the reaction CH3C(C)C(CH)CH2* + O* → CH3C(C)C(C)CH2* + OH* on Ru(10-15) / optB88-vdW//rev-vdW-DF2 (remark: not checked against measurements) / reaction energy with each species adsorbed separately -0.48 eV
porous methylated silica glass (SiCOH) containing two CH3 groups per three Si (modeled by Si$_{27}$C$_{18}$O$_{45}$H$_{54}$), reaction Si-O + H2O → Si-OH + H-O of one molecule with one Si-O bond, attack on the Si of an SiO4 unit at one 1.61 Å bond chosen for a low saddle point, leaving O shared by 2 Si with a bridging angle of 148° / rev-vdW-DF2 on r2SCAN+rVV10 geometries (remark: the same calculation in r2SCAN+rVV10 missed its lab check on reaction energies; the glass is a bond-switching model) / overall reaction energy from the free gas molecule and guest-free glass to the product (negative if downhill) -0.21 eV
silicon (100)-(2×1) with a single chlorine on each dimer atom, etch step (*Ge)SiCl3 → *GeCl + SiCl2(g) (SiCl2 leaving; once the site has reacted with 2 Cl2; Ge in place of two of the site's Si neighbours), cell area 1.18 nm² / RPBE//r2SCAN+rVV10 (remark: r2SCAN+rVV10 missed its lab check on desorption; includes the strain of a crowded layer) / net reaction energy after product desorption -0.39 eV / E$_{des}$(product) -0.77 eV
amorphous Al2O3 with 7.2 OH per nm², reaction O-H* + RuCp2 → O-Ru(C5H5)* + CpH (RuCp2 = bis(cyclopentadienyl)ruthenium), 1.11 nm² cell / rev-vdW-DF2//r2SCAN+rVV10 (remark: not checked against measurements; one patch of a glass that a learned potential made; the slab has a lower form) / reaction energy with the products still adsorbed, referenced to the separated reactants 0.62 eV / reaction energy between isolated reactants and isolated products 1.62 eV / energy of desorption of the volatile product 1.00 eV
reaction Al(CH3CH(CH2)CH3)(EtCp)* → Al(CH3CH(CH2)CH3)* + (EtCp)* on Al/Ni-terminated NiAl(110) / optB88-vdW//rev-vdW-DF2 (remark: this method puts whole depositions too far uphill) / reaction energy with each species adsorbed separately 0.18 eV
model Ru native oxide: disordered RuO$_2$ overlayer on Ru(0001), 3.8 OH per nm², reaction O-H* + Ru(tmm)(CO)3 → O-Ru(CO)3(tmm·H)* (Ru(tmm)(CO)3 = tricarbonyl(trimethylenemethane)ruthenium) at a full inhibitor layer of bis(dimethylamino)dimethylsilane (bound by SiMe2(NMe2)2 + H* → SiC4H12N* + C2H7N; 1.9 per nm²), less one molecule per cell,, supercell area of 1.57 nm² / rev-vdW-DF2//r2SCAN+rVV10 (remark: not checked against measurements; its electronic state is in doubt; one patch of a glass that a learned potential made; other bonds change too) / reaction energy with the products still adsorbed, referenced to the separated reactants -0.81 eV
Cu$_2$O(100) with 5.6 bridging OH/nm² (model of native copper oxide), reaction OH* + EtOH → OEt* + H2O (EtOH = ethanol), supercell area of 1.43 nm² / HSE06-D3(BJ)//r2SCAN+rVV10 (remark: not checked against measurements) / reaction energy with the products still adsorbed, referenced to the separated reactants -0.57 eV / reaction energy between isolated reactants and isolated products -0.19 eV / energy of desorption of the volatile product 0.38 eV
the reaction O2* → 2 O* on Rh(111) precovered with 1.3 acac per nm², 1.57 nm² cell, acac: acetylacetonate / RPBE//rev-vdW-DF2 (remark: not checked against measurements) / reaction energy with each species adsorbed separately -2.50 eV
SiCl$_2$N(CH$_3$)$_2$* dissociation to N(CH$_3$)$_2$* and SiCl$_2$* on the silicon-terminated (021) surface of C49-phase TiSi$_2$ (a < c < b setting) / optB88-vdW//rev-vdW-DF2 (remark: not checked against measurements) / reaction energy with each species adsorbed separately -0.31 eV
the reaction H2O* → OH* + H* on Mo(110) precovered with 10.7 O per nm², 1.12 nm² cell / RPBE//rev-vdW-DF2 (remark: not checked against measurements; the layer rearranges into a lower form than its reference; the layer has a lower arrangement that the search missed) / reaction energy with each species adsorbed separately -0.80 eV
the reaction Ti(NH2)F* → TiF* + NH2* on N/Ti-terminated TiN(100) / rev-vdW-DF2 (remark: this method puts whole depositions too far uphill) / reaction energy with each species adsorbed separately 1.92 eV
W(CH$_3$)$_2$(ads) → W(CH$_3$)(ads) + CH$_3$(ads) on W(110) / rev-vdW-DF2 (remark: this method puts whole depositions too far uphill) / reaction energy with each species adsorbed separately 0.28 eV
elementary step Mo(NH)F* → Mo(HF)N* on β-Mo$_2$N(001) with Mo/N termination / r2SCAN+rVV10//rev-vdW-DF2 (remark: this method puts whole depositions too far uphill) / reaction energy with each species adsorbed separately 2.15 eV
surface decomposition of SiBr$_2$CH$_3$* to SiBrCH$_3$* + Br* on the Si termination of TaSi$_2$(10-12) / RPBE//rev-vdW-DF2 (remark: not checked against measurements) / reaction energy with each species adsorbed separately -0.40 eV
the reaction Rh(Cp)* → Rh* + (Cp)* on Si-terminated MnP-type RhSi(011) (axes b < a < c) / RPBE//rev-vdW-DF2 (remark: this method puts whole depositions too far uphill) / reaction energy with each species adsorbed separately 1.60 eV
the reaction Co(CH2CHCH2)(CO)3* → Co(CH2CHCH2)(CO)2* + CO* on Si-terminated CoSi2(111) / RPBE//rev-vdW-DF2 (remark: this method puts whole depositions too far uphill; an adsorbed state has a lower form, perhaps behind a barrier) / reaction energy with each species adsorbed separately -1.01 eV